Computed values

monoclinic HfO2 (P21/c), Nb on Hf's site next to Sn on Hf's site, charge 0, spin 1/2, about C1 symmetry, nucleus: Hf with 7 O at 2.05 to 2.25 Å, 3.4 Å from the atom with the most spin | HSE06 (remark: hardly checked against measurements for such a metal; the isotropic part lacks core polarization) | isotropic ¹⁷⁷Hf hyperfine coupling a 8.11 MHz | axial ¹⁷⁷Hf hyperfine coupling b (A∥ = a + 2b) 0.55 MHz